Computed values

| Compound | System | Method | Remark | ¹⁷⁷Hf isotropic hyperfine parameter a_iso [MHz] | ¹⁷⁷Hf dipolar HFC A_dip (A∥ = A_iso + 2A_dip) [MHz] |
|---|---|---|---|---|---|
| m-HfO₂ | pair made of Si on the Hf site and Sc on the Hf site, charge 0, spin 1/2, about C1 symmetry, nucleus: Hf with 7 O at 2.05 to 2.24 Å, 3.1 Å from the atom with the most spin | HSE | a lower, rearranged state exists; the isotropic part lacks core polarization | -8.85 | -0.43 |